{"formula": "reaction Rh(EtCp)(cod)* → Rh(cyclo[CH2CH2CHCHCH2CHCHCH])(EtCp)* + H* on Rh(111) precovered with 7.6 O per nm²", "case": "1.57 nm² cell, cod: 1,5-cyclooctadiene", "xc": "rev-vdW-DF2", "remark": "this method missed its lab check on clean surfaces' barriers; the layer has a lower arrangement that the search missed; the layer rearranges into a higher form than its reference, and a lower one may exist; the search may have missed a lower arrangement of the layer; it binds differently on the clean surface", "change in transition-state energy from the clean surface, with both energies relative to the gas [eV]": 0.46}
{"formula": "reaction N2H4* → 2 NH2* on Ru(10-15) precovered with 2.4 Me-amd per nm²", "case": "1.69 nm² cell, Me-amd: N,N'-dimethylacetamidinate", "xc": "RPBE//rev-vdW-DF2", "remark": "the clean surface's cell may differ in width", "change in transition-state energy from the clean surface, with both energies relative to the gas [eV]": 1.03}
{"formula": "SiH4(a) → SiH3(a) + H(a) on Si-terminated NbSi2(10-12) predosed to a coverage of 6.5 Br atoms/nm²", "case": "lateral cell area: 1.53 nm²", "xc": "r²SCAN+rVV10//rev-vdW-DF2", "remark": "the same calculation in rev-vdW-DF2 missed its lab check on clean surfaces' barriers; the surface itself rearranges; it binds differently on the clean surface", "change in transition-state energy from the clean surface, with both energies relative to the gas [eV]": 1.35}
{"formula": "decomposition of surface-bound Ir(CH2CHCH2)3 to surface-bound Ir(CH2CHCH2)2(CH2CCH2) and H on Ir(111) with 7.4 coadsorbed O atoms per nm²", "case": "lateral cell area: 1.61 nm²", "xc": "rev-vdW-DF2", "remark": "this method missed its lab check on clean surfaces' barriers; the barrier may be far too high, as the path may not begin at the reactant's lowest pose; it binds differently on the clean surface", "change in transition-state energy from the clean surface, with both energies relative to the gas [eV]": 0.48}
{"formula": "the reaction SiHCl3* → SiHCl2* + Cl* on Co/Si-terminated CoSi(100) precovered with 13.7 Si per nm²", "case": "1.17 nm² cell", "xc": "r²SCAN+rVV10//rev-vdW-DF2", "remark": "the same calculation in rev-vdW-DF2 missed its lab check on clean surfaces' barriers; the saddle is mainly another motion than the bond's breaking; the slab's lower magnetic state isn't used; it binds differently on the clean surface", "change in transition-state energy from the clean surface, with both energies relative to the gas [eV]": 1.51}
{"formula": "the reaction Al(CH3)2Cl* → Al(CH3)Cl* + CH3* on Al/Sc-terminated Al3Sc(111) precovered with 8.6 CH3 per nm²", "case": "1.16 nm² cell", "xc": "optB88-vdW//rev-vdW-DF2", "remark": "the same calculation in rev-vdW-DF2 missed its lab check on clean surfaces' barriers; it binds differently on the clean surface", "change in transition-state energy from the clean surface, with both energies relative to the gas [eV]": 2.46}
{"formula": "the reaction AlH3(N(CH3)3)* → AlH3* + N(CH3)3* on Al-terminated RuAl(100) precovered with 1.9 chd per nm²", "case": "1.61 nm² cell, chd: 1,3-cyclohexadiene", "xc": "rev-vdW-DF2", "remark": "this method missed its lab check on clean surfaces' barriers; only an estimate, as no saddle converged; the clean surface's cell may differ in width", "change in transition-state energy from the clean surface, with both energies relative to the gas [eV]": 0.05}
{"formula": "reaction NiCp(NO)* → Ni(cyclo[CCHCHCHCH])(NO)* + H* on Ni-terminated δ-Ni2Si(100) (axes b < a < c) precovered with 15.3 Si per nm²", "case": "lateral cell area: 1.05 nm²", "xc": "rev-vdW-DF2", "remark": "this method missed its lab check on clean surfaces' barriers; a lower path, on which other bonds change too, may exist; it binds differently on the clean surface", "change in transition-state energy from the clean surface, with both energies relative to the gas [eV]": 1.64}
{"formula": "reaction H2O* + O* → 2 OH* on Si-terminated Mo3Si(110) precovered with 11.8 O per nm²", "case": "lateral cell area: 1.35 nm²", "xc": "r²SCAN+rVV10//rev-vdW-DF2", "remark": "the same calculation in rev-vdW-DF2 missed its lab check on clean surfaces' barriers; the layer has a lower arrangement that the search missed; the surface itself rearranges; the layer rearranges into a higher form than its reference, and a lower one may exist; the top lies below the separated reactants or products", "change in transition-state energy from the clean surface, with both energies relative to the gas [eV]": -0.49}
{"formula": "Si3H8* → SiH3SiHSiH3* + H* on NiSi2(111), Si-terminated, 1.7 PF3 nm⁻² precoverage", "case": "lateral cell area: 1.15 nm²", "xc": "r²SCAN+rVV10//rev-vdW-DF2", "remark": "the same calculation in rev-vdW-DF2 missed its lab check on clean surfaces' barriers; it binds differently on the clean surface", "change in transition-state energy from the clean surface, with both energies relative to the gas [eV]": -0.01}
{"formula": "reaction Ni(iPr-dad)2* → Ni(iPr-dad)* + iPr-dad* on Ni/Si-terminated NiSi(111) precovered with 3.9 CH3 per nm²", "case": "1.54 nm² cell, iPr-dad: 1,4-diisopropyl-1,4-diazabutadiene", "xc": "RPBE//rev-vdW-DF2", "remark": "the clean surface's value is doubtful; DFT didn't follow the whole path; it binds differently on the clean surface", "change in transition-state energy from the clean surface, with both energies relative to the gas [eV]": 2.26}
{"formula": "reaction IrCl(CO)3* → Ir(CO)3* + Cl* on Si-terminated IrSi(011) (axes b < a < c) precovered with 7.6 Cl per nm²", "case": "lateral cell area: 1.57 nm²", "xc": "r²SCAN+rVV10//rev-vdW-DF2", "remark": "the same calculation in rev-vdW-DF2 missed its lab check on clean surfaces' barriers; the barrier may be far too high, as the path may not begin at the reactant's lowest pose; the layer rearranges into a higher form than its reference, and a lower one may exist; it binds differently on the clean surface", "change in transition-state energy from the clean surface, with both energies relative to the gas [eV]": 3.03}
{"formula": "reaction Si3H8* → SiH3SiH2* + SiH3* on Ru/Si-terminated CsCl-type RuSi(110) precovered with 2.1 tmm per nm²", "case": "0.97 nm² cell, tmm: trimethylenemethane", "xc": "optB88-vdW//rev-vdW-DF2", "remark": "the same calculation in rev-vdW-DF2 missed its lab check on clean surfaces' barriers; the barrier may be far too high, as the path may not begin at the reactant's lowest pose; the layer rearranges into a higher form than its reference, and a lower one may exist; the clean surface was searched harder than the layer", "change in transition-state energy from the clean surface, with both energies relative to the gas [eV]": 0.93}
{"formula": "reaction SiH3Cl* → SiH3* + Cl* on Si-terminated MnP-type RhSi(011) (axes b < a < c) precovered with 8.8 Cl per nm²", "case": "lateral cell area: 1.58 nm²", "xc": "RPBE//rev-vdW-DF2", "remark": "it binds differently on the clean surface; the clean surface's value is doubtful", "change in transition-state energy from the clean surface, with both energies relative to the gas [eV]": 2.76}
{"formula": "the reaction SiH2I2* → SiHI2* + H* on Si-terminated tetragonal WSi2(112) precovered with 12.9 O per nm²", "case": "1.24 nm² cell", "xc": "RPBE//rev-vdW-DF2", "remark": "the surface itself rearranges; may include a further rebuilding of the surface; it binds differently on the clean surface", "change in transition-state energy from the clean surface, with both energies relative to the gas [eV]": 1.21}
{"formula": "dissociation of adsorbed (CH3)3CNH2 into adsorbed CH3C(CH2)(CH3)NH2 and H on C6H6-precovered Mo(110) (1.7 C6H6 per nm²)", "case": "lateral cell area: 1.75 nm²", "xc": "rev-vdW-DF2", "remark": "this method missed its lab check on clean surfaces' barriers; the clean surface's cell may differ in width", "change in transition-state energy from the clean surface, with both energies relative to the gas [eV]": 0.15}
{"formula": "the reaction Ni(dmap)2* → Ni(CH3N(CH3)CH2C(CH3)O)(dmap)* + H* on Al/Ni-terminated NiAl(110) precovered with 4.9 C2H5 per nm²", "case": "1.64 nm² cell, dmap: 1-dimethylamino-2-propoxide", "xc": "optB88-vdW//rev-vdW-DF2", "remark": "the same calculation in rev-vdW-DF2 missed its lab check on clean surfaces' barriers; the barrier may be too high, as the path starts above the reactants' lowest state; it binds differently on the clean surface", "change in transition-state energy from the clean surface, with both energies relative to the gas [eV]": 0.97}
{"formula": "reaction AlH(CH3)2* → Al(CH3)2* + H* on Al-terminated γ-TiAl(110) precovered with 17.5 F per nm²", "case": "lateral cell area: 1.37 nm²", "xc": "RPBE//rev-vdW-DF2", "remark": "the layer has a lower arrangement that the search missed; the barrier may be too high, as the path starts above the reactants' lowest state; the surface itself rearranges; the layer rearranges into a higher form than its reference, and a lower one may exist; the search may have missed a lower arrangement of the layer; may include a further rebuilding of the surface; it binds differently on the clean surface", "change in transition-state energy from the clean surface, with both energies relative to the gas [eV]": 1.72}
{"formula": "reaction Al(dmap)* → Al* + dmap* on Al-terminated θ-CuAl2(001) precovered with 2.7 dmap per nm²", "case": "1.83 nm² cell, dmap: 1-dimethylamino-2-propoxide", "xc": "optB88-vdW//rev-vdW-DF2", "remark": "the same calculation in rev-vdW-DF2 missed its lab check on clean surfaces' barriers; the layer rearranges into a higher form than its reference, and a lower one may exist; the search may have missed a lower arrangement of the layer; only an estimate, as no saddle converged; it binds differently on the clean surface; the clean surface's cell may differ in width; the clean surface's value is doubtful", "change in transition-state energy from the clean surface, with both energies relative to the gas [eV]": 1.64}
{"formula": "the reaction SiH2I2* → SiHI2* + H* on Si-terminated CoSi2(111) precovered with 6.3 I per nm²", "case": "1.12 nm² cell", "xc": "RPBE//rev-vdW-DF2", "remark": "the layer has a lower arrangement that the search missed; the clean surface's value is doubtful", "change in transition-state energy from the clean surface, with both energies relative to the gas [eV]": 1.34}